Task: estimate the PBEsol result for LaBiAl₂O₆ (space group I4̄2m) (+1.5% uniaxial strain along [100]).
Answer: calculated bandgap 2.52 eV

In experiments on unstrained Si3N4 (amorphous), the band gap is 5.0 eV (stoichiometric).
Task: estimate the PBE result for β-trisilicon tetranitride (+0.75% biaxial strain in the (0001) plane).
Answer: calculated bandgap 4.37 eV

In experiments on BeO (P63mc), the band gap is 10.4 eV.
Q: What does PBEsol give for beryllium monoxide (BeO) (space group Fm3̄m)?
A: The calculated bandgap is 8.23 eV.

Task: estimate the PBE0@PBE result for RbBSe3 (space group P21/c) (+1.6% biaxial strain in the (100) plane, other dimensions held).
Answer: calculated bandgap 3.27 eV

Q: What does PBEsol+D3(BJ) give for InSbTe3 (space group R3m) (+2% uniaxial strain along [11-20])?
A: The calculated bandgap is 0.00 eV.

Task: estimate the LDA result for Cu₂PbPAs (space group P4mm) (at 8 GPa).
Answer: calculated bandgap 0.00 eV

Q: What does HSE06@PBE give for ordered InP₀.₅As₀.₅ (space group P3m1) (-1% uniaxial strain along [0001])?
A: The calculated bandgap is 0.85 eV.

Q: What does PBE give for CoPdSi₂ (space group P2₁) (+2% biaxial strain in the (100) plane)?
A: The calculated bandgap is 0.00 eV.